Relaxed structures from a DFT study of the reaction Te-O + NH3 → Te-NH2 + H-O of one molecule with one Te-O bond in amorphous TeO2

They can include metastable forms, forms that only their symmetry keeps from distorting, and reference structures, such as a clean host or a free molecule. Many lattices were held, and may come from another functional. Learned potentials proposed many of the starting structures, and made any amorphous part.

A cell of the film with the gas or its products, at a minimum along the reaction's path (3 H, 1 N, 68 O and 34 Te atoms), relaxed in r2SCAN+rVV10:
106
Lattice="11.6874 0.4127 0.1072 0.4073 12.16 -0.1858 0.1017 -0.1891 11.2822" pbc="T T T"
O 1.205 9.925 -0.128
Te 9.404 10.559 0.034
Te 2.193 2.994 0.139
O 6.217 4.518 0.146
O 1.416 7.049 0.084
O 7.937 11.748 0.237
Te 3.939 7.128 0.325
O 10.621 12.117 0.279
O 8.074 8.765 0.358
O 5.403 12.293 0.371
O 10.588 7.809 0.524
O 8.349 6.106 0.555
O 0.443 2.629 0.732
O 8.896 3.431 0.94
O 5.533 7.582 1.21
O 3.715 5.517 1.459
Te 7.501 4.529 1.567
Te 9.078 7.548 1.614
O 3.056 8.245 1.637
Te 5.471 10.818 1.845
Te 1.157 8.106 1.908
O 9.568 10.225 1.905
O 6.695 2.627 2.014
O 2.165 3.683 2.313
O 3.673 11.265 2.309
Te 8.834 1.66 2.41
O 10.31 5.94 2.375
O 1.631 1.073 2.451
O 10.738 1.419 2.631
O 1.244 6.411 2.716
Te 5.02 2.041 2.831
Te 0.356 2.437 2.868
O 6.222 12.128 2.943
Te 3.174 5.123 3.231
Te 6.039 7.652 3.27
O 4.731 3.938 3.408
O 5.35 9.394 3.466
O 8.935 3.098 3.634
O 1.69 9.02 3.8
Te 2.737 12.122 3.826
O 4.569 6.696 3.878
O 8.591 0.323 4.042
Te 9.759 10.746 4.117
Te 10.803 6.16 4.18
O 10.827 8.035 4.201
O 3.496 1.372 4.327
O 8.176 9.713 4.291
O 6.067 2.109 4.466
O 8.909 5.937 4.541
O 0.605 1.73 4.784
Te 8.141 4.257 5.342
O 6.623 7.73 5.255
Te 0.843 8.644 5.427
O 4.017 11.277 5.387
Te 6.725 0.814 5.746
O 1.707 6.936 5.66
O 9.849 4.033 6.081
Te 4.253 9.605 6.149
O 9.611 11.006 6.061
Te 10.623 1.979 6.236
Te 7.671 9.007 6.201
O 7.873 2.17 6.303
Te 4.238 2.952 6.325
O 3.153 4.845 6.357
O 6.302 10.258 6.356
H 0.364 3.702 6.514
O 2.184 9.538 6.455
O 11.489 0.309 6.918
O 5.24 1.281 6.881
O 7.754 5.511 6.934
O 10.754 7.026 6.922
N 0.358 2.88 7.121
H 1.338 2.556 7.208
O 5.636 3.864 7.215
Te 5.923 6.042 7.261
Te 2.154 6.051 7.362
O 3.067 2.539 7.769
O 6.615 7.816 7.823
Te 10.889 11.182 7.836
O 3.49 7.158 7.974
O 4.24 10.13 8.013
O 9.896 2.045 8.078
H 11.683 3.55 8.172
Te 9.957 6.167 8.328
Te 2.992 0.681 8.72
O 9.463 11.821 8.764
O 6.056 5.559 9.107
O 9.044 7.684 9.107
O 0.568 11.461 9.126
O 8.102 3.783 9.313
O 11.574 6.574 9.437
Te 2.93 9.488 9.394
O 7.386 9.8 9.448
O 4.524 1.187 9.63
Te 6.244 3.536 9.664
O 10.775 4.008 9.739
O 1.772 1.644 9.845
Te 9.6 2.587 9.853
Te 7.247 8.036 9.861
O 3.12 11.305 9.998
Te 6.633 12.14 10.124
O 6.986 1.73 10.449
O 1.871 4.397 10.489
O 4.26 8.856 10.543
Te 0.92 11.565 10.998
Te 11.875 5.908 11.206

A cell of the film with the gas or its products, at a minimum along the reaction's path (3 H, 1 N, 68 O and 34 Te atoms), relaxed in r2SCAN+rVV10:
106
Lattice="11.6874 0.4127 0.1072 0.4073 12.16 -0.1858 0.1017 -0.1891 11.2822" pbc="T T T"
Te 11.862 6.135 0.044
O 1.454 7.174 0.118
Te 9.3 10.412 0.062
Te 2.264 3.036 0.161
O 6.121 4.469 0.165
Te 3.913 7.236 0.323
O 7.823 11.59 0.314
O 10.566 7.743 0.636
O 8.075 8.738 0.56
O 4.946 0.177 0.673
O 0.477 2.605 0.652
O 8.236 6.046 0.728
O 8.694 3.348 0.894
O 5.508 7.675 1.214
O 3.746 5.596 1.452
Te 7.34 4.434 1.642
O 3.07 8.354 1.669
Te 9.075 7.421 1.75
Te 5.539 10.809 1.916
O 6.54 2.539 2.011
Te 1.179 8.19 1.952
O 9.717 10.43 1.961
O 10.616 1.427 2.119
O 2.15 3.728 2.169
O 1.576 0.951 2.396
Te 8.707 1.501 2.396
O 3.74 11.273 2.37
O 10.321 5.846 2.498
Te 0.244 2.272 2.674
O 1.255 6.476 2.701
Te 4.959 1.988 2.964
O 6.277 12.116 3.031
Te 3.14 5.136 3.184
Te 6.001 7.612 3.287
O 4.688 3.924 3.417
O 8.86 2.973 3.527
O 5.372 9.382 3.494
O 1.728 9.047 3.844
O 4.491 6.699 3.878
Te 2.725 12.014 3.852
Te 9.831 10.668 4.018
O 8.764 0.31 4.09
O 8.224 9.6 4.107
O 10.892 8.109 4.2
Te 10.841 6.226 4.288
O 3.214 1.427 4.457
O 11.758 1.597 4.547
O 6.032 2.11 4.579
O 8.959 6.158 4.681
O 6.585 7.74 5.237
O 4.13 11.298 5.338
Te 8.198 4.36 5.381
Te 0.926 8.702 5.508
O 1.744 6.961 5.702
O 9.978 4.087 5.863
Te 6.836 0.974 5.954
H 1.477 2.132 5.997
Te 7.842 9.023 6.01
O 9.382 10.73 6.004
Te 4.411 9.644 6.149
Te 10.728 1.923 6.152
O 3.304 4.906 6.26
O 6.464 10.273 6.293
O 7.9 2.448 6.391
Te 4.244 3.051 6.402
O 11.652 12.135 6.442
O 2.313 9.584 6.453
N 0.721 2.444 6.606
O 7.812 5.498 6.993
O 5.354 1.368 7.066
O 10.801 7.287 7.073
O 5.706 3.965 7.158
Te 2.146 5.932 7.328
Te 5.972 6.082 7.325
H 0.977 2.345 7.587
Te 10.562 11.304 7.798
O 6.714 7.807 7.943
O 3.267 2.774 7.995
O 4.354 10.191 8
O 3.396 7.033 8.091
O 8.911 0.429 8.346
O 10.449 2.718 8.336
H 10.983 3.53 8.347
Te 10.143 6.164 8.359
Te 3.012 0.81 8.696
O 12.11 12.08 8.962
O 6.083 5.539 9.161
O 8.079 3.744 9.344
Te 2.904 9.557 9.313
O 9.074 7.368 9.389
O 11.693 6.577 9.524
O 7.804 9.732 9.459
O 4.509 1.189 9.744
Te 6.216 3.513 9.671
O 1.765 1.725 9.794
O 3.009 11.401 9.846
Te 7.298 8.014 9.865
Te 9.573 2.766 10.146
Te 6.521 12.149 10.207
O 10.482 4.368 10.281
O 6.955 1.685 10.499
O 1.939 4.438 10.524
O 4.185 8.989 10.549
Te 0.716 11.635 10.739
O 1.171 9.808 10.846
O 10.496 11.925 11.119

A cell of the film after the reaction (3 H, 1 N, 68 O and 34 Te atoms), relaxed in r2SCAN+rVV10:
106
Lattice="11.6874 0.4127 0.1072 0.4073 12.16 -0.1858 0.1017 -0.1891 11.2822" pbc="T T T"
Te 0.227 5.776 -0.034
Te 2.317 3.062 0.134
O 1.496 7.25 0.145
Te 9.278 10.448 0.056
O 6.126 4.435 0.22
Te 3.887 7.278 0.332
O 7.776 11.578 0.338
O 10.582 7.755 0.628
O 8.083 8.742 0.565
O 4.914 0.163 0.674
O 0.519 2.632 0.651
O 8.221 6.061 0.708
O 8.754 3.356 0.909
O 5.5 7.714 1.208
O 3.754 5.607 1.442
Te 7.395 4.431 1.661
Te 9.077 7.426 1.727
O 3.087 8.353 1.741
Te 5.585 10.806 1.904
Te 1.192 8.237 2.005
O 9.719 10.438 1.966
O 10.706 1.403 2.136
O 6.652 2.542 2.092
O 2.206 3.703 2.16
O 1.657 0.941 2.384
Te 8.795 1.505 2.435
O 3.791 11.245 2.387
O 10.322 5.821 2.459
Te 0.34 2.27 2.642
O 1.203 6.5 2.7
Te 5.04 1.958 3
O 6.327 12.112 3.024
Te 3.212 5.124 3.188
Te 6.014 7.609 3.258
O 4.741 3.933 3.441
O 5.406 9.378 3.498
O 9.013 2.955 3.582
O 4.507 6.687 3.861
O 1.744 9.056 3.877
Te 2.798 12.014 3.861
Te 9.85 10.614 3.985
O 8.84 0.282 4.126
O 8.228 9.569 4.091
Te 10.901 6.244 4.216
O 10.888 8.125 4.159
O 3.32 1.419 4.427
O 0.217 1.129 4.472
O 6.08 2.087 4.63
O 9.031 6.163 4.684
O 6.581 7.697 5.215
Te 8.268 4.389 5.406
O 4.189 11.311 5.377
Te 0.953 8.715 5.554
O 1.795 6.979 5.71
Te 6.934 0.979 6.04
O 10.005 4.131 6.024
Te 7.862 8.95 5.987
O 9.38 10.615 6.01
Te 10.849 1.756 6.141
H 1.42 2.429 6.124
O 3.285 4.854 6.215
Te 4.468 9.652 6.179
O 6.503 10.225 6.302
O 7.972 2.479 6.418
Te 4.311 3.032 6.414
O 11.561 11.992 6.382
O 2.323 9.618 6.476
N 0.878 1.966 6.854
O 7.828 5.532 6.997
O 5.444 1.392 7.143
O 5.754 3.985 7.134
O 10.899 7.415 7.13
Te 2.17 5.91 7.313
Te 5.984 6.078 7.345
H 0.721 2.575 7.657
H 9.887 3.552 7.686
Te 10.396 11.25 7.773
O 6.733 7.816 7.948
O 3.343 2.831 8.03
O 4.372 10.179 8.032
O 3.427 6.978 8.1
O 8.705 0.375 8.153
O 10.312 2.885 8.279
Te 10.242 6.255 8.386
Te 2.981 0.88 8.642
O 11.864 12.262 8.896
O 6.101 5.544 9.181
Te 2.845 9.563 9.286
O 8.105 3.793 9.431
O 9.117 7.429 9.394
O 7.811 9.754 9.468
O 11.779 6.66 9.552
Te 6.249 3.508 9.72
O 2.851 11.424 9.739
O 4.461 1.174 9.771
O 1.758 1.773 9.784
Te 7.323 8.024 9.858
Te 9.695 2.908 10.148
Te 6.475 12.166 10.197
O 10.484 4.556 10.345
O 6.94 1.686 10.525
O 1.99 4.473 10.523
O 4.072 9.06 10.607
Te 0.62 11.691 10.636
O 1.011 9.846 10.665
O 10.403 11.986 11.127

A cell of the film with the gas or its products, at a minimum along the reaction's path (3 H, 1 N, 68 O and 34 Te atoms), relaxed in r2SCAN+rVV10:
106
Lattice="11.6874 0.4127 0.1072 0.4073 12.16 -0.1858 0.1017 -0.1891 11.2822" pbc="T T T"
O 6.262 4.368 0.011
O 10.234 12.302 -0.001
Te 9.19 10.428 0.122
O 10.303 7.663 0.247
Te 2.271 3.072 0.251
O 7.647 11.51 0.304
O 1.25 7.058 0.407
Te 3.585 7.227 0.477
O 7.992 8.811 0.604
O 4.775 0.207 0.681
O 0.493 2.611 0.827
O 8.257 5.977 0.764
O 8.763 3.229 0.857
O 5.259 7.725 1.252
Te 7.367 4.305 1.579
O 3.616 5.574 1.557
Te 9.048 7.444 1.666
O 6.536 2.398 1.899
O 2.854 8.301 1.915
O 9.681 10.475 2.038
Te 5.305 10.768 1.957
Te 8.768 1.576 2.232
O 10.616 6.178 2.344
Te 0.999 8.08 2.308
O 2.12 3.677 2.367
O 10.677 1.448 2.512
O 3.55 11.23 2.555
O 1.536 1.004 2.715
Te 0.337 2.436 2.829
Te 4.948 1.921 2.893
O 6.133 12.07 3.013
O 1.344 6.448 3.144
Te 5.989 7.627 3.234
O 4.786 3.913 3.313
O 8.736 3.07 3.41
Te 3.237 5.086 3.354
O 5.34 9.385 3.51
O 4.555 6.649 3.919
O 1.552 9.156 4.002
Te 9.75 10.793 4.008
O 8.566 0.348 4.084
O 8.161 9.726 4.135
Te 2.742 12.082 4.124
Te 10.955 6.129 4.239
O 9.008 5.97 4.393
O 10.937 8.011 4.433
O 3.412 1.407 4.517
O 6.029 2.094 4.49
O 0.445 1.857 5.153
Te 8.133 4.295 5.17
O 6.621 7.739 5.156
O 4.208 11.317 5.466
O 9.902 3.957 5.719
Te 0.942 8.713 5.733
Te 6.74 0.935 5.864
O 2.138 7.226 5.9
Te 7.846 8.996 5.99
Te 10.462 1.933 6.055
O 9.339 10.831 6.116
O 7.845 2.395 6.273
Te 4.385 9.67 6.347
Te 4.179 3.059 6.378
O 3.348 4.982 6.367
O 6.452 10.192 6.437
O 2.246 9.83 6.533
O 11.625 12.211 6.499
O 11.629 6.364 6.72
O 7.891 5.405 6.818
O 5.27 1.411 6.995
O 5.704 3.946 7.072
Te 6.083 5.993 7.217
Te 2.411 6.129 7.511
O 10.78 2.697 7.813
O 6.973 7.74 7.774
Te 10.448 11.381 7.752
O 3.171 2.795 7.963
Te 10.459 5.924 8.079
O 9.674 7.65 8.134
O 8.876 0.624 8.239
O 3.819 7.151 8.161
O 4.294 10.224 8.177
Te 2.828 0.9 8.705
O 8.212 3.558 9.069
O 6.283 5.501 9.05
O 11.499 0.267 9.292
O 8.337 9.658 9.29
O 11.785 6.54 9.44
Te 8.029 7.83 9.437
Te 2.576 9.645 9.438
Te 9.861 2.557 9.54
Te 6.373 3.422 9.523
H 5.772 9.293 9.517
H 5.341 7.73 9.637
O 4.405 1.181 9.68
O 1.721 1.835 9.924
O 10.685 4.164 9.944
O 2.794 11.482 9.886
N 6.01 8.419 9.997
Te 6.342 12.129 10.216
O 6.913 1.575 10.416
O 1.949 4.488 10.685
O 0.881 9.894 10.694
Te 0.542 11.773 10.841
O 3.609 9.079 10.864
H 5.926 8.487 11.018
Te 11.783 5.89 11.249

A cell of the film with the gas or its products, at a minimum along the reaction's path (3 H, 1 N, 68 O and 34 Te atoms), relaxed in r2SCAN+rVV10:
106
Lattice="11.6874 0.4127 0.1072 0.4073 12.16 -0.1858 0.1017 -0.1891 11.2822" pbc="T T T"
O 6.311 4.405 0.069
O 1.471 7.037 0.127
Te 9.448 10.563 0.135
Te 2.306 2.954 0.288
Te 3.798 7.084 0.327
O 8.181 8.795 0.303
O 7.852 11.593 0.268
O 10.449 12.292 0.254
O 10.639 7.73 0.542
O 5.341 12.32 0.489
O 8.362 6.012 0.565
O 0.51 2.55 0.851
O 8.877 3.248 0.967
O 5.432 7.668 1.149
O 3.771 5.44 1.478
Te 7.508 4.408 1.557
Te 9.118 7.427 1.6
O 3.031 8.1 1.801
Te 5.434 10.777 1.946
Te 1.122 8.08 1.989
O 9.659 10.299 1.994
O 6.617 2.543 2.052
O 2.185 3.63 2.334
Te 8.794 1.615 2.408
O 10.233 5.874 2.435
O 3.628 11.212 2.451
O 1.574 1.009 2.723
O 10.707 1.446 2.681
O 1.114 6.364 2.719
Te 0.363 2.433 2.872
Te 5.011 1.958 2.965
O 6.202 12.075 3.04
Te 6.021 7.605 3.195
Te 3.229 5.118 3.27
O 4.713 3.897 3.532
O 5.343 9.344 3.482
O 8.827 3.062 3.611
O 4.561 6.639 3.834
O 1.589 8.994 3.817
Te 2.795 11.989 4.043
Te 9.721 10.688 4.131
O 8.579 0.264 4.163
Te 10.789 6.153 4.245
O 10.823 8.036 4.224
O 8.136 9.633 4.215
O 3.484 1.287 4.494
O 6.067 2.064 4.58
O 8.896 6.052 4.628
O 0.43 1.955 5.211
O 6.539 7.653 5.175
Te 8.073 4.318 5.33
O 4.156 11.169 5.416
Te 0.822 8.576 5.488
O 1.777 6.912 5.605
O 9.838 4.017 5.9
Te 6.747 0.893 5.972
Te 10.456 1.974 6.103
Te 7.734 8.838 6.096
O 9.447 10.713 6.136
O 3.315 4.901 6.243
Te 4.289 9.491 6.239
O 7.833 2.353 6.425
Te 4.15 3.007 6.391
O 2.217 9.544 6.369
O 6.4 10.116 6.459
O 11.656 12.276 6.539
O 7.738 5.478 6.943
O 11.036 6.954 6.892
O 5.253 1.334 7.066
O 5.655 3.913 7.064
Te 2.024 5.845 7.255
Te 5.905 5.996 7.327
O 6.663 7.79 7.837
Te 10.563 11.322 7.774
O 10.749 2.658 7.899
O 3.16 2.766 8.01
O 3.136 7.024 8.107
O 4.134 10.022 8.065
O 8.85 0.406 8.344
Te 10.232 5.984 8.263
Te 2.894 0.853 8.706
H 7.64 10.204 8.716
O 8.334 9.546 8.895
O 8.212 3.606 9.141
O 6.069 5.465 9.133
O 9.318 7.345 9.12
H 5.522 9.605 9.208
O 11.879 12.398 9.195
Te 2.473 9.46 9.305
O 11.822 6.432 9.431
Te 9.843 2.559 9.627
Te 6.374 3.382 9.612
O 4.417 1.096 9.74
Te 7.417 7.987 9.798
O 2.762 11.302 9.808
O 1.742 1.699 9.96
O 10.697 4.128 10.058
N 6.064 9.548 10.086
Te 6.525 12.107 10.225
O 6.953 1.675 10.562
O 2.006 4.356 10.664
O 3.541 8.828 10.677
O 0.886 9.82 10.747
H 5.361 9.232 10.754
Te 0.758 11.719 10.865
Te 11.969 5.837 11.239

A cell of the film with the gas or its products, at a minimum along the reaction's path (3 H, 1 N, 68 O and 34 Te atoms), relaxed in r2SCAN+rVV10:
106
Lattice="11.6874 0.4127 0.1072 0.4073 12.16 -0.1858 0.1017 -0.1891 11.2822" pbc="T T T"
Te 9.234 10.389 0.125
O 10.31 12.205 0.053
Te 2.32 3.155 0.17
O 1.407 7.131 0.305
O 7.678 11.46 0.317
Te 3.83 7.29 0.416
O 10.53 7.75 0.498
O 8.069 8.65 0.529
O 5.196 12.267 0.498
O 0.514 2.718 0.741
O 8.779 3.141 0.788
O 8.255 5.925 0.816
O 5.469 7.712 1.252
O 3.703 5.596 1.445
Te 7.353 4.171 1.555
Te 9.121 7.346 1.703
O 6.597 2.161 1.802
O 2.989 8.255 1.908
O 9.598 10.344 2.022
Te 5.194 10.614 1.971
Te 8.83 1.541 2.171
Te 1.096 8.088 2.23
O 2.181 3.713 2.253
O 10.547 5.876 2.338
O 10.737 1.54 2.486
O 1.59 1.071 2.621
O 3.455 11.132 2.557
Te 0.419 2.537 2.724
Te 4.999 1.706 2.776
O 4.885 3.698 2.955
O 1.224 6.396 3.015
O 6.093 11.873 3.031
Te 3.55 5.048 3.237
Te 6.31 7.676 3.212
O 8.665 3.067 3.324
O 5.492 6.019 3.525
O 5.22 9.228 3.526
O 8.539 0.327 4.067
H 3.536 8.069 4.092
O 1.492 8.977 4.095
Te 9.663 10.757 4.085
Te 2.599 12.09 4.06
Te 10.941 6.106 4.177
O 8.072 9.703 4.242
O 6.02 1.999 4.403
O 8.973 5.934 4.384
O 10.81 7.978 4.372
O 3.398 1.286 4.519
N 3.485 7.175 4.573
O 0.492 1.847 5.128
H 2.624 7.064 5.093
Te 8.124 4.281 5.168
H 4.283 7.019 5.179
O 6.583 7.744 5.219
O 3.857 11.181 5.55
O 9.891 3.925 5.709
Te 6.73 0.88 5.799
Te 0.611 8.631 5.769
Te 10.527 1.926 6.056
O 9.314 10.915 6.115
O 7.837 2.313 6.246
O 1.162 6.791 6.166
Te 7.702 9.055 6.159
Te 4.154 2.999 6.276
O 3.248 4.976 6.311
Te 4.2 9.584 6.43
O 6.276 10.233 6.469
O 11.704 12.191 6.523
O 2.107 9.358 6.706
O 7.835 5.45 6.812
O 5.216 1.375 6.89
O 5.681 3.918 6.915
Te 6.017 5.937 7.267
O 10.3 8.042 7.421
Te 2.138 5.749 7.612
O 10.944 2.718 7.777
Te 10.525 11.415 7.805
O 3.175 2.747 7.887
O 6.794 7.715 7.897
Te 10.164 6.407 8.225
O 4.16 10.208 8.229
O 9.056 0.728 8.323
O 3.307 6.987 8.261
Te 2.851 0.86 8.71
O 8.271 3.461 9.011
O 6.189 5.356 9.051
O 12.028 12.161 9.129
O 11.718 6.841 9.438
O 7.969 9.575 9.39
Te 10.013 2.71 9.496
Te 6.436 3.229 9.471
O 8.882 6.828 9.579
Te 2.662 9.621 9.569
O 4.442 1.134 9.659
O 10.622 4.445 9.746
Te 7.299 7.915 9.833
O 1.734 1.842 9.885
O 2.833 11.483 9.985
Te 6.358 11.986 10.225
O 6.954 1.435 10.358
O 1.996 4.539 10.532
O 3.949 9.099 10.831
Te 0.624 11.755 10.9
O 1.066 9.912 11.048
O 6.398 4.014 11.215
Te 11.885 6.027 11.19

A cell of the film with the gas or its products, at a minimum along the reaction's path (3 H, 1 N, 68 O and 34 Te atoms), relaxed in r2SCAN+rVV10:
106
Lattice="11.6874 0.4127 0.1072 0.4073 12.16 -0.1858 0.1017 -0.1891 11.2822" pbc="T T T"
O 10.302 12.176 0.016
Te 9.205 10.347 0.127
Te 2.312 3.156 0.18
O 1.392 7.126 0.328
O 7.67 11.445 0.328
Te 3.814 7.308 0.418
O 5.192 12.27 0.498
O 10.529 7.743 0.551
O 8.059 8.64 0.587
O 0.507 2.691 0.736
O 8.782 3.113 0.774
O 8.268 5.906 0.841
O 5.45 7.711 1.264
O 3.666 5.625 1.457
Te 7.355 4.132 1.564
Te 9.118 7.32 1.747
O 6.602 2.129 1.785
O 2.969 8.295 1.892
O 9.605 10.361 2.035
Te 5.197 10.612 1.976
Te 8.84 1.517 2.158
O 2.158 3.714 2.237
Te 1.077 8.115 2.215
O 10.545 5.853 2.386
O 10.744 1.517 2.472
O 1.59 1.061 2.628
O 3.467 11.147 2.565
Te 0.416 2.526 2.717
Te 5.003 1.694 2.762
O 4.89 3.693 2.846
O 1.205 6.434 3.028
O 6.106 11.868 3.033
Te 3.585 5.047 3.238
Te 6.304 7.665 3.226
O 8.657 3.046 3.303
O 5.492 5.99 3.529
O 5.219 9.226 3.527
O 8.539 0.316 4.075
H 3.51 8.06 4.051
O 1.499 9.023 4.083
Te 9.666 10.744 4.06
Te 2.611 12.1 4.072
Te 10.975 6.145 4.21
O 8.084 9.658 4.208
O 6.012 2.024 4.39
O 10.813 8.017 4.383
O 3.388 1.317 4.524
O 9.004 5.977 4.452
N 3.468 7.164 4.531
H 2.598 7.049 5.037
O 0.484 1.808 5.144
Te 8.144 4.316 5.188
H 4.25 7.039 5.166
O 6.566 7.743 5.212
O 3.928 11.206 5.534
O 9.908 3.921 5.712
Te 6.723 0.909 5.791
Te 0.648 8.695 5.769
Te 10.51 1.914 6.058
Te 7.757 9.059 6.124
O 9.234 10.839 6.113
O 7.83 2.34 6.245
O 1.178 6.845 6.175
Te 4.143 3.025 6.271
O 3.238 5.006 6.312
Te 4.267 9.605 6.407
O 6.325 10.234 6.455
O 11.624 12.118 6.488
O 2.152 9.41 6.683
O 7.832 5.453 6.831
O 5.206 1.402 6.878
O 5.677 3.941 6.897
Te 6.009 5.951 7.284
O 10.309 8.079 7.48
Te 2.134 5.786 7.612
O 10.944 2.685 7.782
Te 10.478 11.388 7.824
O 3.179 2.775 7.889
O 6.79 7.708 7.941
O 4.212 10.213 8.211
O 9.024 0.716 8.31
Te 10.168 6.432 8.251
O 3.316 7.008 8.272
Te 2.859 0.877 8.7
O 8.281 3.464 9.017
O 6.178 5.346 9.061
O 12.016 12.121 9.089
Te 10.016 2.705 9.503
Te 6.444 3.219 9.471
O 11.71 6.843 9.478
Te 2.697 9.627 9.531
O 7.965 9.551 9.452
O 8.882 6.816 9.615
O 4.451 1.141 9.652
O 10.642 4.431 9.748
O 1.734 1.844 9.877
Te 7.285 7.881 9.861
O 2.842 11.488 9.95
Te 6.356 11.981 10.227
O 6.962 1.422 10.353
O 1.974 4.542 10.548
O 3.973 9.108 10.809
Te 0.609 11.729 10.866
O 1.082 9.896 11.014
O 6.405 3.997 11.214
Te 11.876 6.012 11.218

A cell of the film with the gas or its products, at a minimum along the reaction's path (3 H, 1 N, 68 O and 34 Te atoms), relaxed in r2SCAN+rVV10:
106
Lattice="11.6874 0.4127 0.1072 0.4073 12.16 -0.1858 0.1017 -0.1891 11.2822" pbc="T T T"
O 6.375 4.346 -0.002
O 10.291 12.174 0.029
O 1.315 7.059 0.084
Te 9.126 10.373 0.121
Te 2.037 2.94 0.246
Te 3.941 7.198 0.328
O 7.633 11.517 0.387
O 8.493 5.976 0.637
O 8.05 8.691 0.598
O 4.775 0.257 0.76
O 0.26 2.47 0.773
O 8.84 3.122 0.797
O 10.586 7.827 0.797
O 5.476 7.534 1.302
O 3.55 5.584 1.442
Te 7.556 4.291 1.521
O 2.964 8.374 1.528
Te 1.04 8.173 1.716
Te 9.057 7.372 1.808
O 6.531 2.51 1.993
O 9.563 10.39 2.044
Te 5.31 10.771 2.097
O 1.767 3.827 2.173
Te 8.671 1.433 2.31
O 3.504 11.283 2.528
O 10.608 1.187 2.575
O 10.331 5.879 2.629
O 1.458 1.095 2.685
O 1.232 6.566 2.731
Te 4.872 2.014 2.888
Te 11.725 2.733 2.934
Te 2.811 5.157 3.129
O 6.075 12.168 3.099
O 4.43 3.952 3.315
O 8.818 2.941 3.424
Te 6.06 7.605 3.5
O 5.32 9.515 3.626
H 3.504 7.932 3.715
H 5.57 4.968 3.86
N 4.115 7.125 3.906
O 1.723 9.231 3.912
Te 9.68 10.718 4.041
O 8.468 0.274 4.077
Te 2.655 12.128 4.053
O 6.231 5.63 4.213
O 8.132 9.58 4.227
O 10.786 8.161 4.294
O 3.329 1.451 4.447
Te 10.805 6.301 4.436
O 5.891 2.258 4.531
O 8.9 6.139 4.756
H 4.061 6.907 4.906
O 0.204 1.827 5.073
Te 8.056 4.418 5.322
O 6.481 7.886 5.39
Te 0.91 8.908 5.536
O 4.104 11.396 5.451
Te 6.533 0.969 5.847
O 1.708 7.143 5.759
O 9.831 3.987 5.912
O 9.195 10.819 6.099
Te 10.294 1.961 6.16
Te 7.819 9.151 6.163
Te 4.396 9.723 6.204
O 3.139 5.052 6.325
Te 4.001 3.094 6.38
O 6.396 10.36 6.435
O 7.674 2.293 6.467
O 11.559 12.171 6.522
O 2.283 9.716 6.582
O 7.677 5.485 6.937
O 5.049 1.426 6.977
O 10.771 7.038 6.979
O 5.506 3.99 7.075
Te 5.854 6.042 7.353
Te 2.047 6.125 7.397
O 10.82 2.638 7.905
Te 10.541 11.335 7.881
O 3.002 2.792 7.98
O 6.591 7.818 7.993
O 3.366 7.19 8.118
O 4.367 10.23 8.075
Te 10.036 6.011 8.325
O 9.006 0.574 8.474
Te 2.846 0.877 8.729
O 8.285 3.467 9.13
O 6.137 5.449 9.13
O 12.056 11.936 9.134
O 9.022 7.358 9.26
Te 3.008 9.565 9.341
O 11.537 6.575 9.507
O 7.766 9.687 9.517
Te 6.426 3.303 9.563
O 4.379 1.263 9.732
Te 9.938 2.537 9.666
Te 7.254 7.939 9.841
O 1.591 1.69 9.905
O 2.989 11.371 9.949
O 10.681 4.215 9.988
Te 6.299 12.082 10.305
O 6.909 1.536 10.482
O 4.327 8.962 10.53
O 1.743 4.356 10.597
Te 0.608 11.512 10.94
O 0.96 9.685 11.106
Te 11.784 5.825 11.248

A cell of the film after the reaction (3 H, 1 N, 68 O and 34 Te atoms), relaxed in r2SCAN+rVV10:
106
Lattice="11.6874 0.4127 0.1072 0.4073 12.16 -0.1858 0.1017 -0.1891 11.2822" pbc="T T T"
O 10.303 12.152 0.011
O 1.319 7.065 0.113
Te 9.127 10.37 0.12
Te 2.042 2.949 0.239
Te 3.923 7.2 0.339
O 7.638 11.52 0.381
O 8.485 5.972 0.638
O 8.037 8.689 0.607
O 4.776 0.255 0.751
O 0.268 2.477 0.769
O 8.84 3.124 0.793
O 10.579 7.827 0.8
O 5.467 7.532 1.302
O 3.544 5.581 1.449
Te 7.552 4.289 1.515
O 2.965 8.363 1.569
Te 9.048 7.372 1.806
Te 1.044 8.174 1.763
O 6.535 2.497 1.987
O 9.56 10.392 2.044
Te 5.307 10.763 2.085
O 1.78 3.815 2.183
Te 8.672 1.435 2.306
O 3.503 11.275 2.523
O 10.609 1.188 2.563
O 10.329 5.869 2.624
O 1.458 1.085 2.683
O 1.22 6.559 2.757
Te 4.88 1.998 2.884
Te 11.73 2.73 2.93
Te 2.829 5.138 3.14
O 6.074 12.16 3.088
O 4.442 3.95 3.316
O 8.819 2.94 3.422
Te 6.063 7.607 3.499
O 5.321 9.508 3.615
H 3.51 7.914 3.724
H 5.588 4.962 3.866
N 4.126 7.111 3.915
O 1.7 9.207 3.89
Te 9.674 10.721 4.042
O 8.465 0.277 4.076
Te 2.657 12.121 4.051
O 6.247 5.625 4.219
O 8.128 9.581 4.229
O 10.785 8.159 4.287
O 3.331 1.444 4.444
Te 10.812 6.297 4.422
O 5.897 2.248 4.526
O 8.906 6.143 4.755
H 4.077 6.895 4.916
O 0.205 1.823 5.064
Te 8.061 4.428 5.322
O 6.48 7.889 5.389
O 4.109 11.388 5.447
Te 0.896 8.895 5.527
O 1.701 7.137 5.754
Te 6.532 0.963 5.851
O 9.838 3.992 5.91
O 9.193 10.819 6.1
Te 10.294 1.966 6.153
Te 7.816 9.153 6.167
Te 4.388 9.721 6.222
O 3.144 5.057 6.319
Te 4.002 3.099 6.371
O 6.393 10.357 6.448
O 7.67 2.282 6.478
O 11.553 12.173 6.508
O 2.272 9.718 6.553
O 7.678 5.494 6.936
O 5.04 1.427 6.972
O 10.771 7.079 7.003
O 5.511 3.993 7.06
Te 5.854 6.042 7.353
Te 2.038 6.114 7.394
O 10.825 2.639 7.899
Te 10.545 11.339 7.876
O 3.005 2.802 7.971
O 6.596 7.814 7.996
O 3.342 7.183 8.129
O 4.343 10.236 8.084
Te 10.044 6.033 8.335
O 9.008 0.572 8.477
Te 2.849 0.886 8.72
O 8.291 3.477 9.13
O 6.133 5.444 9.128
O 12.068 11.952 9.116
O 9.016 7.351 9.296
Te 2.967 9.577 9.36
O 11.543 6.594 9.521
O 7.758 9.685 9.522
Te 6.43 3.301 9.553
O 4.382 1.266 9.725
Te 9.946 2.549 9.661
Te 7.245 7.938 9.849
O 1.595 1.706 9.895
O 2.977 11.391 9.949
O 10.686 4.226 9.981
Te 6.302 12.083 10.297
O 6.913 1.536 10.474
O 1.749 4.37 10.601
O 4.279 8.971 10.554
Te 0.621 11.528 10.922
O 1.019 9.708 11.075
O 6.472 4.149 11.275
Te 11.79 5.841 11.261
